Simulation summary

According to DFT-r2SCAN, rhombohedral MgCu₂Zn₂ (R-3m) has a CIE 1976 lightness of 81, an a* (CIELAB colour) of -2, a CIELAB b* of -2 and a chroma in the CIE L*a*b* colour space of 3.
At the r²SCAN+U level, MnTcO4Br (C2/m) shows an effective electron mass along a* of 6.1 m_e, an effective mass of electrons along the crystallographic b axis of 9.4 m_e and an electron mass parallel to the c-axis of 13 m_e.
According to DFT-r2SCAN, tetragonal Sc₅Si₂Sb (I4/mcm) has a distance between nearest silicon atoms of 2.66 Å, a shortest Sc–Si bond length of 2.75 Å and a shortest Sc–Sb bond length of 3.03 Å.
At the DFT-r2SCAN level, cubic Y₂Ir₆B (Fm-3m) shows a Fermi-level DOS projected onto Y 4d orbitals (per eV per Y atom) of 0.18, a Fermi-level DOS projected onto Ir 5d orbitals (per eV per Ir atom) of 0.44 and a Fermi-level DOS projected onto B 2p orbitals (per eV per B atom) of 0.11.
According to r²SCAN+U, cubic Ac₂U₂O₇ (Fd-3m) has a ΔH_f of -3.73 eV per atom.
According to DFT-r2SCAN, hexagonal Nd₃CoAlS₇ (P6₃) has a volumetric mass density of 4.69 g/cc.
According to DFT-HSE06, monoclinic ZnVF₅ (P2₁/c) has a computed lowest direct bandgap of 3.61 eV.
According to DFT-HSE06, monoclinic Na₃CdIn₂O₆ (C2/m) has a computed lowest direct bandgap of 0.65 eV.
At the DFT-r2SCAN level, monoclinic ScV₃O₉ (C2/c) shows an average electron effective mass of 2.00 m_e.
At the r²SCAN+rVV10 level, orthorhombic Ba₂BiFeSe₅ (Pnma) shows a shortest Fe–Se bond length of 2.32 Å, a shortest Bi–Se bond length of 2.68 Å and a shortest Ba–Se bond length of 3.37 Å.
According to r²SCAN+rVV10, triclinic C₁₂H₁₂BN₈O₄PbRe (P-1) has a volume per atom of 10.9 Å3/atom.
According to DFT-r2SCAN, cubic Cr₃S₄ (Fd-3m) has a shortest Cr–S bond length of 2.34 Å.